DFT results

Calculations on AgCoSc$_2$ in P4/mmm, tetragonal with r2SCAN yield a mean interband ε2 from 800 to 2500 nm of 26. Calculations on Hg$_2$Th in P6$_3$/mmc, hexagonal with r2SCAN yield a mean Bader basin volume (Th) of 24.7 Å³ and a mean Bader basin volume (Hg) of 26.4 Å³. With r2SCAN, we obtain for Co$_3$FeZr$_4$ in I4/mmm, tetragonal a unscreened plasma energy of free electrons of 4.46 eV, a lowest plasmon of 16.51 eV, a sunlight absorbed by an opaque piece of 47 %, a daylight through a 10 nm film of 22 %, a width of hyperbolic range of 0.00 eV and a mean interband ε2 from 800 to 2500 nm of 16. With r2SCAN+rVV10, we obtain for Zn$_4$Te$_3$Se in P$\bar{4}$3m, cubic a mean electron effective mass of 0.15 m_e. With r2SCAN, we obtain for Tl2PbMnO6 in R3 a field gradient Vzz (Pb) of 11.7 ×10²¹ V/m², a field gradient's asymmetry (Pb) of 0.02, a field gradient Vzz (Mn) of -0.21 ×10²¹ V/m², a field gradient's asymmetry (Mn) of 0.25, a quadrupole coupling size (Mn) of 1.69 MHz and a highest NQR line (Mn) of 0.500 MHz. With r2SCAN, we obtain for Zn$_3$AgY in Cmcm, orthorhombic a reflectance (450 nm) of 40 %, a reflectance (550 nm) of 61 %, a reflectance (633 nm) of 73 % and a reflectance (650 nm) of 74 %. With r2SCAN, we obtain for Zn$_5$FeZr$_6$ in Immm, orthorhombic (remark: metallic, and in good metals electrons carry most of the heat) a bulk over shear modulus of 2.56, a longitudinal sound speed of 4.89 km/s, a transverse sound speed of 2.48 km/s, a mean sound speed of 2.78 km/s, a Debye temperature of 315 K and a minimum lattice thermal conductivity of 0.79 W/(m K). With r2SCAN, we obtain for Mg5Cu6Zn in Immm a resistivity times mean free path along worst axis of 12.4 ×10⁻¹⁶ Ω m². Calculations on C$_{10}$H$_{24}$CdCl$_2$N$_4$S$_2$ in P$\bar{1}$, triclinic with r2SCAN+rVV10 yield a field gradient Vzz (Cl) of 5.73 ×10²¹ V/m², a field gradient's asymmetry (Cl) of 0.42, a quadrupole coupling size (Cl) of 11.3 MHz and a highest NQR line (Cl) of 5.82 MHz. Calculations on Cs2RbScBr6 in Pmmn with r2SCAN with spin–orbit coupling yield a valence spin splitting of 0.00 meV, a valence spin splitting coefficient α of 0.00 eV Å, a conduction spin splitting of 0.00 meV and a conduction spin splitting coefficient α of 0.00 eV Å. Calculations on AuAgCaSr in Amm2, orthorhombic with r2SCAN yield a quadrupole coupling size (Ca) of 0.988 MHz, a highest NQR line (Ca) of 0.211 MHz, a field gradient Vzz (Ag) of 7.70 ×10²¹ V/m² and a field gradient's asymmetry (Ag) of 0.02. With r2SCAN, we obtain for Sn$_8$Co$_2$Ba in Cccm, orthorhombic a states at Fermi level with spin-orbit coupling of 0.43 per eV per atom. With r2SCAN, we obtain for SnRh$_2$La$_2$ in Immm, orthorhombic a formation energy of -0.8 eV/atom. With r2SCAN+rVV10, we obtain for BaAg3Sb2 in P-3m1 an absorption of a small sphere in water (400 to 700 nm) of 12 μm²/μm³ and an absorption of a small sphere in water (700 to 1350 nm) of 11 μm²/μm³. Calculations on Tl2InP2S7 in C2/m with r2SCAN+rVV10 yield a mean electron effective mass of 0.96 m_e. Calculations on SnNi$_4$Hf in F$\bar{4}$3m, cubic with r2SCAN yield a nearest neighbours (Ni–Ni) of 2.41 Å, a nearest neighbours (Hf–Ni) of 2.84 Å and a nearest neighbours (Ni–Sn) of 2.84 Å. Calculations on Pd$_3$Rh in I4/mmm, tetragonal with r2SCAN yield an interband ε2 (0.5 eV) of 102, an interband ε2 (0.75 eV) of 99, an interband ε2 (1 eV) of 59, an interband ε2 (1.25 eV) of 42, an interband ε2 (1.5 eV) of 33 and an interband ε2 (2 eV) of 25. Calculations on InRh$_4$La in F$\bar{4}$3m, cubic with r2SCAN yield a plasma frequency of 3.57 eV, a rms Fermi velocity of 2.77 ×10⁵ m/s and a resistivity times mean free path of 12.5 ×10⁻¹⁶ Ω m². With r2SCAN+U, we obtain for CoZnSr$_3$O$_6$ in P$\bar{1}$, triclinic an electron mass (at 16° from [110]) of 6.8 m_e and an electron mass (at 3° from [1−10]) of 28 m_e. With r2SCAN, we obtain for Nb$_2$HgO$_6$ in C2/m, monoclinic an energy above hull of 8 meV/atom, a cohesive energy of 5.72 eV/atom, a density of 6.52 g/cm³ and a formation energy with spin-orbit coupling of -2.337 eV/atom. Calculations on Al$_3$RuSc$_2$ in R$\bar{3}$m, rhombohedral with r2SCAN yield a states at the Fermi level of 0.64 per eV per atom. With r2SCAN+rVV10, we obtain for TiLaTlS$_4$ in P2$_1$/m, monoclinic a mean Bader charge (Tl) of 0.68 e, a mean Bader charge (La) of 1.94 e, a mean Bader charge (Ti) of 1.76 e and a mean Bader charge (S) of -1.09 e. Calculations on InPdLi$_2$ in F$\bar{4}$3m, cubic with r2SCAN yield an interband ε2 (0.5 eV) of 45, an interband ε2 (0.75 eV) of 35, an interband ε2 (1 eV) of 22, an interband ε2 (1.25 eV) of 9.2, an interband ε2 (1.5 eV) of 4.4 and an interband ε2 (2 eV) of 2.6. With r2SCAN, we obtain for Ba2SrCu3F14 in C2/c an electron mass (along b) of 5.3 m_e. With r2SCAN, we obtain for Sn$_3$Ir$_2$La$_4$Ge$_2$ in C2/m, monoclinic a nearest neighbours (Ir–Ge) of 2.56 Å, a nearest neighbours (Ir–Sn) of 2.68 Å and a nearest neighbours (La–Ge) of 3.12 Å. Calculations on VCo$_2$Te$_3$ in P2$_1$/m, monoclinic with r2SCAN+rVV10 yield a log moment slope with log volume of 1.03 and a hydrostatic bulk modulus of 26.3 GPa. Calculations on SnZnPt in Pnma, orthorhombic with r2SCAN yield a wavelength (dip in reflectance) of 420 nm and a reflectance (dip in reflectance) of 39 %. Calculations on C$_{15}$HClF$_{10}$N$_2$O$_2$ in Cmc2$_1$, orthorhombic with r2SCAN+rVV10 yield a quadrupole coupling size (O) of 9.16 MHz, a highest NQR line (O) of 2.75 MHz, a field gradient Vzz (N) of -9.59 ×10²¹ V/m², a field gradient's asymmetry (N) of 0.20, a quadrupole coupling size (N) of 4.74 MHz and a highest NQR line (N) of 3.79 MHz. With HSE06, we obtain for AgSn$_2$P$_3$O$_{12}$ in R$\bar{3}$, rhombohedral a calculated least direct gap of 4.54 eV, a calculated band gap with spin-orbit coupling of 4.45 eV and a calculated least direct gap with spin-orbit coupling of 4.45 eV. Calculations on GaCo$_4$Ti in F$\bar{4}$3m, cubic with r2SCAN yield a volume of 12 Å³/atom. With r2SCAN, we obtain for Al$_8$Fe$_4$Ho in I4/mmm, tetragonal a unscreened plasma energy of free electrons of 3.96 eV, a least unscreened plasma energy over polarisations of 3.03 eV, a lowest plasmon of 17.46 eV, a sunlight absorbed by an opaque piece of 44 %, a daylight through a 10 nm film of 29 % and a width of hyperbolic range of 0.00 eV. Calculations on RbTlIn2Br8 in I-4 with HSE06 yield a calculated least direct gap of 4.06 eV, a calculated band gap with spin-orbit coupling of 3.80 eV and a calculated least direct gap with spin-orbit coupling of 3.90 eV.